DFT results

Calculations on C12H20N2O2 (C2/c) with r2SCAN+rVV10 yield a volume of 7.8 Å³/atom.
With r2SCAN+U, we obtain for AgCu4F8 (C2/m) a shortest Cu–F bond length of 1.96 angstrom and a shortest Ag–F bond length of 2.48 angstrom.
Calculations on Hf3RuPd2 (P4/mmm) with DFT-r2SCAN yield an average partial charge on hafnium by Bader partitioning of 1.55 e, an average partial charge on ruthenium by Bader partitioning of -1.65 e and an average partial charge on palladium by Bader partitioning of -1.50 e.
With DFT-HSE06, we obtain for Ca2RhO4 (I4_1/acd) a theoretical lowest direct bandgap of 1.30 eV.
With DFT-r2SCAN, we obtain for Y2Pt3Zn (P6_3/mmc) a real part of the dielectric function at 633 nm of 2.2 and a dielectric loss factor ε″ at 633 nm wavelength of 21.
With DFT-r2SCAN, we obtain for Fe6AlSi5 (Immm) a real part of the dielectric function at 633 nm of 13 and a dielectric loss factor ε″ at 633 nm wavelength of 15.
With DFT-r2SCAN, we obtain for Pd2P (Pnma) an average partial charge on palladium by Bader partitioning of 0.02 e and an average partial charge on phosphorus by Bader partitioning of -0.04 e.
With DFT-HSE06, we obtain for KNa4Pd3F12 (Im-3) a theoretical Eg of 0.00 eV.
Calculations on Na3Fe2Br8 (C2/m) with r2SCAN+U+rVV10 yield a theoretical Eg of 0.00 eV.
Calculations on SrPdAl4 (Pmma) with DFT-r2SCAN yield an electric field gradient (EFG) Vzz at strontium nuclei of 3.39 ×10²¹ V/m², a quadrupole asymmetry parameter for strontium of 0.92, a Sr quadrupolar coupling constant CQ (absolute value) of 25.0 MHz, a highest NQR transition frequency for Sr of 3.86 MHz, an electric field gradient (EFG) Vzz at palladium nuclei of -3.86 ×10²¹ V/m² and a quadrupole asymmetry parameter for palladium of 0.51.
Calculations on Ti4NbC3N2 (R-3m) with DFT-r2SCAN yield a wavelength of the dip in reflectivity of 560 nm and a reflectivity at the dip of 29 %.
Calculations on K2PaUS6 (P4/mmm) with DFT-HSE06 yield a theoretical Eg of 1.70 eV.
Calculations on Ba4PtO6 (R-3c) with r2SCAN shifted to the HSE06 gap yield a refractive index extrapolated to infinite wavelength of 2.09, a high-frequency dielectric constant ε∞ of 4.39, a refractive index at 589 nm of 2.16, a long-wavelength Δn of 0.026, a birefringence at 589 nm of 0.030 and a constringence of 24.
Calculations on La3Mg2Zn (P4/mmm) with DFT-r2SCAN yield a C11 of 52.5 GPa, a C12 of 32.0 GPa, a C13 of 32.9 GPa, a C33 of 44.9 GPa, a C44 of 35.8 GPa and a C66 of 34.6 GPa.
Calculations on C19H12O2S (P-1) with r2SCAN+rVV10 yield a volume of 9.6 Å³/atom.
With r2SCAN+U, we obtain for PaUO4 (I4_1/amd) a magnetization of 0.42 T.
With DFT-r2SCAN, we obtain for AcRhTeO6 (P312) a ΔE(VB1–VB2) of 0.02 eV.
Calculations on Ag2SiS3 (Cc) with DFT-r2SCAN yield an average volume of silver atoms by Bader partitioning of 21.3 Å^3, an average volume of silicon atoms by Bader partitioning of 6.2 Å^3 and an average volume of sulfur atoms by Bader partitioning of 26.1 Å^3.
Calculations on HfSnTe3 (Pnma) with DFT-HSE06 yield a theoretical lowest direct bandgap of 0.74 eV, a theoretical E_gap with SO coupling of 0.47 eV and a theoretical Eg^dir (with SOC) of 0.49 eV.
With DFT-r2SCAN, we obtain for the 193Ir Mössbauer spectrum of Y2NiIr3Si4 (P-4m2) an average isomer shift relative to Ir metal of 1.15 mm/s.
Calculations on LaNb6Sn6 (Immm) with DFT-r2SCAN yield an imaginary dielectric function ε2 (interband only) at 0.5 eV of 58, an imaginary dielectric function ε2 (interband only) at 0.75 eV of 51, an imaginary dielectric function ε2 (interband only) at 1 eV of 43, an imaginary dielectric function ε2 (interband only) at 1.25 eV of 32, an imaginary dielectric function ε2 (interband only) at 1.5 eV of 28 and an imaginary dielectric function ε2 (interband only) at 2 eV of 18.
Calculations on CuScS2 (C2/m) with DFT-r2SCAN yield a Sc quadrupolar coupling constant CQ (absolute value) of 2.29 MHz and a highest NQR transition frequency for Sc of 0.468 MHz.
Calculations on Mg2Mn3AlS8 (C2/m) with DFT-r2SCAN yield a shortest Mn–S bond length of 2.35 angstrom, a shortest Al–S bond length of 2.39 angstrom and a shortest Mg–S bond length of 2.42 angstrom.
With DFT-r2SCAN, we obtain for SrAg3Ga3 (R-3m) a volume of 20.5 Å³/atom.
Calculations on BaPdSi2 (Pmmn) with DFT-r2SCAN yield a bulk elastic modulus of 66 GPa.
With r2SCAN+U, we obtain for Fe2(OH)3Cl (C2/m) a magnetization M of 0.00 μB per atom.
Calculations on CuAgIn (Pnma) with DFT-r2SCAN yield an electric field gradient (EFG) Vzz at copper nuclei of -1.91 ×10²¹ V/m², a quadrupole asymmetry parameter for copper of 0.19, a Cu quadrupolar coupling constant CQ (absolute value) of 10.2 MHz, a highest NQR transition frequency for Cu of 5.12 MHz, an electric field gradient (EFG) Vzz at silver nuclei of 3.89 ×10²¹ V/m² and a quadrupole asymmetry parameter for silver of 0.67.
With DFT-r2SCAN, we obtain for Hf2V3Fe (P6_3/mmc) an average partial charge on hafnium by Bader partitioning of 1.04 e, an average partial charge on vanadium by Bader partitioning of -0.17 e and an average partial charge on iron by Bader partitioning of -1.58 e.
With DFT-r2SCAN, we obtain for Sc4TiAl5 (P4/mmm) a logarithmic volume derivative of the magnetic moment of 2.43 and a bulk modulus B of 84.7 GPa.
Calculations on SrSnSiS4 (P21/m) with DFT-r2SCAN yield an average volume of strontium atoms by Bader partitioning of 19.2 Å^3, an average volume of tin atoms by Bader partitioning of 24.2 Å^3, an average volume of silicon atoms by Bader partitioning of 5.4 Å^3 and an average volume of sulfur atoms by Bader partitioning of 30.6 Å^3.
Calculations on C16H21ClNRu (P-1) with r2SCAN+rVV10 yield a Ru quadrupolar coupling constant CQ (absolute value) of 144 MHz, a highest NQR transition frequency for Ru of 38.7 MHz, an electric field gradient (EFG) Vzz at chlorine nuclei of 13.0 ×10²¹ V/m², a quadrupole asymmetry parameter for chlorine of 0.19, a Cl quadrupolar coupling constant CQ (absolute value) of 25.7 MHz and a highest NQR transition frequency for Cl of 12.9 MHz.
With r2SCAN+rVV10, we obtain for Ba4Zn3Bi8 (P-4m2) a reflectivity at 450 nm of 45 %, a reflectivity at 550 nm of 34 %, a reflectivity at 633 nm of 32 % and a reflectivity at 650 nm of 32 %.